Calculations on ordered Ag₂GeS₂Te₀.₅Se₀.₅ in No. 8 with r²SCAN yield a shortest Ag–neighbor distance in the first coordination shell of 2.516 Å and a maximum first-shell Ag–neighbour separation r_max of 2.807 Å.